crystal; symmetry; method; ρλ along the worst axis [×10⁻¹⁶ Ω m²]
LaV₂Ge₂; I4/mmm, No. 139; r²SCAN; 88.0
VPd₂Au₆; C2/m, No. 12; r²SCAN; 21.7
ZrRhPd₂; P4/mmm, No. 123; r²SCAN; 14.1
Ca2Mg3In5; Ibam; r²SCAN; 84.0